Compound  Space group  System  Theory  Remark  Result
cadmoselite (CdSe)  -  F-for-Se substitution (F_{Se})  r2SCAN+rVV10 with HSE06 band edges  this method missed its lab check  highest stable charge 1 e; lowest stable charge 0.00 e
rhombohedral GaInO4Zn  R3m, #160  Cd-for-In substitution (Cd_{In})  HSE06 hybrid DFT  not checked against measurements  highest stable charge 1 e; lowest stable charge -1 e
4H-SiC  P63mc  Zr on C's site, on the 2a site with 4 Si neighbours at a mean 1.89 Å  r2SCAN with HSE06 band edges  a charge may not be stable  highest stable charge 4 e
tetragonal BaO3Ti  -  N-for-O substitution (N_{O}), 2c Wyckoff site, 2 Ti neighbors, mean distance 1.99 Å  DD-RSH-CAM  the perfect host is probably unstable at 0 K; a further charge may be stable; this method missed its lab check  highest stable charge 5 e; lowest stable charge -1 e
ferroelectric LiTaO3  R3c  Zr on Li's site  DD-RSH-CAM  a further charge may be stable  highest stable charge 3 e; lowest stable charge 0.00 e
α-GeSe  Pnma, #62  Y-for-Ge substitution (Y_{Ge})  DD-RSH-CAM  a further charge may be stable; this method missed its lab check  highest stable charge 1 e; lowest stable charge 0.00 e
alpha-O2Te  -  As-for-Te substitution (As_{Te})  r2SCAN with HSE06 band edges  this method missed its lab check  highest stable charge 1 e; lowest stable charge -1 e
B-O5Ta2  C2/c, #15  Ar in an interstitial position (Ar_{i})  r2SCAN with HSE06 band edges  a lower state may be missing; the carriers may be the host's own; the guest may have taken a host atom's site; a further charge may be stable  highest stable charge 3 e
3R-MoS2  R3m  C on Mo's site  DD-RSH-CAM  -  highest stable charge 0.00 e; lowest stable charge -2 e
zinc-blende SeZn  F-43m, #216  C in an interstitial position (C_{i})  r2SCAN with HSE06 band edges  a lower state may be missing  highest stable charge 2 e; lowest stable charge -1 e
cubic O3Y2  -  Ir-for-Y substitution (Ir_{Y}), lattice site of multiplicity 8 and Wyckoff letter a, bonded to 6 O, bond lengths averaging 2.28 Å  HSE06 hybrid DFT  -  highest stable charge 3 e; lowest stable charge -2 e
zinc-blende CdS  F-43m  Li on Cd's site  DD-RSH-CAM  this method missed its lab check  highest stable charge 1 e; lowest stable charge -1 e
tetragonal O2Zr  P4_2/nmc, #137  Nb-for-Zr substitution (Nb_{Zr})  r2SCAN with HSE06 band edges  this method missed its lab check  highest stable charge 1 e; lowest stable charge -1 e
InSb-I  -  Sn-for-In substitution (Sn_{In})  r2SCAN+rVV10 with HSE06 band edges  this method missed its lab check  highest stable charge 1 e; lowest stable charge 0.00 e
zinc-blende BP  F-43m, #216  As in an interstitial position (As_{i})  r2SCAN with HSE06 band edges  a lower state may be missing  highest stable charge 1 e; lowest stable charge -1 e
zinc-blende InP  -  Ni in an interstitial position (Ni_{i})  DD-RSH-CAM  a lower state may be missing; a further charge may be stable; this method missed its lab check  highest stable charge 2 e; lowest stable charge 0.00 e
monoclinic HfO2  -  Ta-for-Hf substitution (Ta_{Hf})  DD-RSH-CAM  a further charge may be stable; this method missed its lab check  highest stable charge 1 e
monoclinic Ga2O3  -  Zr-for-Ga substitution (Zr_{Ga}), 4i site, CN = 6 (O), mean d = 2.00 Å  r2SCAN with HSE06 band edges  this method missed its lab check  highest stable charge 1 e; lowest stable charge 0.00 e
c-BN  -  H in an interstitial position (H_{i})  r2SCAN with HSE06 band edges  not checked against measurements  highest stable charge 1 e; lowest stable charge -1 e
diamond cubic Si  -  Mn substitutional (Mn_{Si})  r2SCAN with HSE06 band edges  this method missed its lab check  highest stable charge 1 e; lowest stable charge -1 e
orthorhombic N5Ta3  -  Al-for-Ta substitution (Al_{Ta}), Wyckoff position 8f, coordinated by 6 N at 2.09 Å on average  r2SCAN with HSE06 band edges  -  highest stable charge 2 e; lowest stable charge -2 e
cubic TeZn  -  As-for-Zn substitution (As_{Zn})  DD-RSH-CAM  a further charge may be stable  highest stable charge 1 e; lowest stable charge -3 e
C40 MoSi2  -  Li in an interstitial position (Li_{i})  DD-RSH-CAM  a lower state may be missing; this method missed its lab check  highest stable charge 1 e; lowest stable charge 0.00 e
cubic ordered In0.75Al0.25As  P-43m, #215  Na-for-Al substitution (Na_{Al}), alloy with an ordered atomic arrangement  r2SCAN+rVV10 with HSE06 band edges  a further charge may be stable  highest stable charge 0.00 e; lowest stable charge -2 e